DFT results

crystal  space group  system  theory  remark  result
monoclinic HfO2  P21/c  Mg on Hf's site, net spin 0 μB at charge 0 and 1 μB at charge -1  DD-r2SCAN  one charge is never the lowest (negative U); one vibration describes it poorly; from an extrapolated curve; such values missed their lab check  Huang Rhys factor (charge 0, from the geometry of charge -1) 34
(2×1) reconstruction of clean Si(001)  -  band of the scissor of SiH2 bonded to two Si (mixed with the scissor of SiH2 bonded to Si; one mode per cell) at the reacting site after the step Si2H6(g) → Si2H5* + H* (at the two atoms of one dimer (bare Si and bare Si)), 2.4 nm² cell  DFT-PBEsol  not checked against measurements; the product may have lower forms; rough, from few k-points  infrared intensity (per cell, summed over both in-plane directions) 83 km/mol
hydroxylated anatase TiO2(001) slab with 4.7 terminally bound OH per nm² of surface  -  S atom (in C2H5S; bonded to C, and to Ti of the surface; accepting an H bond from O) of the adsorbed product of the step OH* + EtSH → SEt* + H2O, coverage 0.78 per nm²  r2SCAN ΔSCF on r2SCAN+rVV10 geometries  its lab check passed, but had no case like this; the real surface's full reconstruction is left out; the product may have lower forms  core-level S 2p3/2 binding energy (from the vacuum level of the adsorbate-free surface, calibrated to one measured line) 167.06 eV
single substitutional Hf impurity in the surface plane of Ru(10-10)  -  -  BEEF-vdW on rescaled rev-vdW-DF2 geometries  the same calculation in rev-vdW-DF2 missed its lab check on pure metals  substitution energy (Hf taken from solid Hf, Ru returned to solid Ru) -1.62 eV; segregation energy (from the like site 4.6 Å deep, negative if this site is favored) -0.86 eV